[DFT-r2SCAN] NbIr [P4/mmm], substitutional Zr on the Ir site (Zr_Ir), 1 in 16: electronic DOS in a window of about ±0.4 eV centered on the Fermi energy = 0.694 states/eV per atom
[DFT-PBEsol] HfVAl2 [P4/mmm], neutral vanadium vacancy defect (Va_V), 32-atom cell: electronic DOS in a window of about ±0.4 eV centered on the Fermi energy = 0.792 states/eV per atom
[DFT-PBEsol] Ti5Ir6Zn [C2/m], neutral Zn-on-Ti antisite defect (Zn_Ti) (site 3 of 3), 24-atom cell: electronic DOS in a window of about ±0.4 eV centered on the Fermi energy = 0.533 states/eV per atom
[DFT-r2SCAN] Ba2Ag3In4Ga [C222]: electronic DOS in a window of about ±0.4 eV centered on the Fermi energy = 0.519 states/eV per atom